Simulation summary

1. TiC(100) (Fm-3m)/Ta2GaC(0001) (P6_3/mmc) interface: r²SCAN+rVV10 work of separation per unit area 4.41 J/m2, shortest interfacial contact distance 2.21 angstrom, Φ(TiC) − Φ(Ta2GaC) -0.447 eV